Computed values

According to DFT-HSE06, a V_Zn-Sn_Zn pair in zinc monoxide (charge +1, spin 1/2, about C1 symmetry, nucleus: Zn with 4 O at 1.94 to 2.00 Å, 2.0 Å from the atom with the most spin) (remark: the isotropic part lacks core polarization) has a ⁶⁷Zn A-tensor principal value closest to zero of -17.7 MHz, a zinc-67 hyperfine interaction along the principal axis of intermediate coupling strength of -18.6 MHz and a principal component of A(⁶⁷Zn) with the largest absolute value of -23.8 MHz. According to B2GP-PLYP-D3(BJ)//ωB97X-D3(BJ), the reaction FeBr2(CO)2(g) + e⁻ → FeBr(CO)2(g) + Br⁻(g) (remark: not checked against measurements; a ground state's spin is unsure; spin-contaminated) has a thermodynamic threshold (T = 0 K) of -0.49 eV.